Task: estimate the result of a mean-field microkinetic model on RPBE//rev-vdW-DF2 (worse than guessing on published processes) for thermal ALD of Mo on Mo(110) from Mo(CO)6, then H2 (doses: 10 Pa for 2 s then 100 Pa for 10 s, with 5 s purges) (remark: this model missed its lab check; the model has no sink for the precursor's carbon, so any that stays limits growth; saturation is unsure, as dense layers rebuild the surface; unlimited, CVD-like growth from an endless supply of gas, with solid C favoured; not yet steady).
Answer: net Mo growth per cycle (200 °C) 870 atoms/nm²

Q: What does a mean-field microkinetic model on r2SCAN+rVV10//rev-vdW-DF2 (worse than guessing on published processes) give for the thermal MoSi2 ALD cycle Mo(CO)6/purge/SiH3Cl/purge on Si-terminated hex-MoSi2(10-11) (doses: 10 Pa for 2 s then 100 Pa for 10 s, with 5 s purges) (remark: this model missed its lab check; the model has no sink for the precursor's carbon, so any that stays limits growth; no growth of MoSi2; that may be false, as this functional puts deposition too far uphill)?
A: The net Mo growth per cycle (400 °C) is 0.00 atoms/nm² and the net Si growth per cycle (400 °C) is 0.00 atoms/nm².

Q: What does a mean-field microkinetic model on rev-vdW-DF2 (worse than guessing on published processes) give for MoO$_2$Cl$_2$/N$_2$H$_4$ thermal ALD of Mo$_2$N on Mo/N-terminated β-Mo$_2$N(001) (doses: 10 Pa for 2 s then 100 Pa for 10 s, with 5 s purges) (remark: this model missed its lab check; the model lacks some of a nitride's states, so a lack of growth may be false; saturation is unsure, as dense layers rebuild the surface; no growth of Mo2N; that may be false, as this functional puts deposition too far uphill)?
A: The net Mo growth per cycle (100 °C) is 0.00 atoms/nm², the net N growth per cycle (100 °C) is 0.00 atoms/nm², the net Mo growth per cycle (200 °C) is 0.00 atoms/nm², the net N growth per cycle (200 °C) is 0.00 atoms/nm², the net Mo growth per cycle (300 °C) is 0.00 atoms/nm² and the net N growth per cycle (300 °C) is 0.00 atoms/nm².

Q: What does a mean-field microkinetic model on RPBE//rev-vdW-DF2 (worse than guessing on published processes) give for thermal ALD of Mo$_5$Si$_3$ on Si-terminated Mo$_5$Si$_3$(110) using MoCl$_5$, SiCl$_4$ and H$_2$ in sequence (doses: 10 Pa for 2 s then 100 Pa for 10 s then 100 Pa for 10 s, with 5 s purges) (remark: this model missed its lab check; saturation is unsure, as dense layers rebuild the surface; etching; that may be false, as this functional puts deposition too far uphill; etching may be this functional's error)?
A: The net Mo growth per cycle (400 °C) is -0.29 atoms/nm² and the net Si growth per cycle (400 °C) is -0.17 atoms/nm².